Computed values

When Ti₂Se (P6₃/mmc) (in the Hf₂Se lattice) is calculated with DFT-PBEsol, the DOS near EF (about ±0.2 eV) is 0.821 states/eV per atom, the directionally averaged bare plasma frequency is 1.618 eV, the ωp (basal plane) is 1.884 eV, the free-carrier plasma energy in the c direction is 0.869 eV, the direction-averaged resistivity scaling figure of merit (ρ0λ) is 31.46 10⁻¹⁶ Ω m² and the in-plane ρ0 × λ (⊥ c) is 23.73 10⁻¹⁶ Ω m².